Computed values

We ran DFT-HSE06 on the silicon–vacancy complex (Si_Ga–V_Ga) in zincblende gallium phosphide (charge +1, spin 3/2, about Cs symmetry, nucleus: P with 4 Ga at 2.36 to 2.37 Å, 6.7 Å from the atom with the most spin, mean of 2 alike) (remark: the ground state is unsure; the isotropic part lacks core polarization) and found that its principal ³¹P hyperfine value (smallest in size) is 6.79 MHz, its principal ³¹P hyperfine value (middle in size) is 7.15 MHz and its principal ³¹P hyperfine value (largest in size) is 25.6 MHz.